Task: estimate the r2SCAN result for an In atom (with a share of the trapped electrons; neighbours O at 2.17, 2.21, 2.25 and 2.27 Å; nearest metal Ga at 2.74 Å; 1.7 Å from the defect) at an O vacancy (charge 0; the missing O was bonded to 1 In, 1 Ga and 2 Zn; nearest metals In at 1.7 Å, Ga at 1.7 Å, Zn at 2.4 Å, Zn at 2.8 Å and In at 3.6 Å) in amorphous InGaZnO4 (remark: a learned potential made the glass).
Answer: gain of s electrons in the atom's sphere (relative to the same atom without the defect) 0.10